Computed values

Compound  Space group  Case  Functional  Remark  Result
elemental silicon  -  Va_Si–In_Si, defect charge -2, spin quantum number 1/2, local symmetry approx. C2h  HSE06  -  net unpaired spin on all indium atoms combined -0.01 electrons; net unpaired spin on all silicon atoms combined 1.01 electrons
bixbyite In2O3  Ia-3  Ti on In's site next to interstitial O, charge 0, spin 1/2, on the In site with 6 O at a mean 2.19 Å, about C1 symmetry  HSE06  this charge is never the stable one  net unpaired spin on all indium atoms combined -0.01 electrons; net unpaired spin on all oxygen atoms combined 1.06 electrons; net unpaired spin on all titanium atoms combined -0.05 electrons
indium monophosphide  -  Va_P–Va_In, S = 1/2 center, net charge -1, symmetry ~C3v  HSE06  this charge is never the stable one  net unpaired spin on all indium atoms combined 0.70 electrons; net unpaired spin on all phosphorus atoms combined 0.30 electrons